{"compound": "InAlPAs", "space_group": "P3m1", "system": "(11-20) surface, 4.1 Å film", "method": "rev-vdW-DF2", "remark": "doubtful: it includes the strain energy of another functional's geometry", "surface energy [J/m²]": 0.57}
{"compound": "ordered Ge0.4Si0.6O2", "space_group": "No. 5", "system": "neutral Ge vacancy (V_Ge), supercell size: 30 atoms, reference: pure elements", "method": "DFT-PBE", "remark": "doubtful", "formation energy [eV]": 9.33}
{"compound": "ordered Sc0.75Al0.25N (010)", "space_group": "No. 12", "system": "7.7 Å thick film", "method": "DFT-PBEsol", "ionization energy [eV]": 3.50}
{"compound": "ScGaO3", "space_group": "No. 156", "system": "two-dimensional structure, 2 monolayers", "method": "DFT-PBEsol", "remark": "doubtful", "work function [eV]": 4.57}
{"compound": "CuNiCo3", "space_group": "No. 44", "method": "PET-OMat-S (machine-learned potential)", "lowest optical phonon at the zone centre (negative if imaginary) [cm⁻¹]": 113.6}
{"compound": "GeSb2SeTe3", "space_group": "R3m", "method": "rev-vdW-DF2", "volume [Å³ per atom]": 29.9}
{"compound": "CoNiGeSi", "space_group": "P21", "method": "DFT-r2SCAN", "density of states within about 0.2 eV of the Fermi level [states/eV per atom]": 0.441}
{"compound": "BiSbTe3", "space_group": "No. 12", "system": "two-dimensional structure, 2 monolayers", "method": "HSE06@PBE", "calculated band gap [eV]": 0.69}
{"compound": "ZnO", "system": "(10-10) surface slab, with a thickness of about 8 Å", "method": "DFT-PBEsol", "ionization energy [eV]": 5.85}
{"compound": "Sn2Cu5Ag", "space_group": "No. 38", "system": "Au substitutional on Cu (Au_Cu) (site 1 of 3), 10% Au doping", "method": "DFT-PBEsol", "density of states within about 0.4 eV of the Fermi level [states/eV per atom]": 0.276}
{"compound": "Sc2O3 (0001)", "space_group": "No. 164", "system": "11.1 Å thick film", "method": "DFT-HSE06", "calculated band gap [eV]": 5.67, "expt.": "bulk Sc2O3 (bixbyite, Ia-3): band gap = 6.3 eV"}
{"compound": "NiRbCl3", "space_group": "No. 194", "system": "neutral Cl vacancy (V_Cl), 30-atom supercell", "method": "DFT-r2SCAN", "net spin moment of the cell [μB]": 11, "largest spin moment on one atom [μB]": 1.576}